With rev-vdW-DF2, we obtain for cyclo[C(CCH2)CCHCHCH]* on Al/Ni-terminated NiAl(110) a minimum bond length from adsorbed-species carbon to surface nickel of 2.05 Å, a minimum bond length from adsorbed-species carbon to surface aluminum of 1.97 Å and a largest C-C bond length inside the adsorbate of 1.47 Å.